First-principles data

Al2GeO4F2 (space group Pnma), Mg on Al's site / r²SCAN with HSE06 band edges (remark: further charges may be stable) / zero-phonon line (ZPL) for electron capture at q = 0 4.54 eV / dFC (electron capture, initial charge state 0) 1.46 eV / mean phonon energy Eph for capture of an electron by the 0 charge state 66 meV / lower bound on the Huang–Rhys factor S for electron capture in charge state 0 22.0 / configuration-coordinate crossing-point barrier for electron capture by the 0 charge state 1.62 eV / luminescence band maximum for radiative capture of an electron by the defect with charge 0 3.08 eV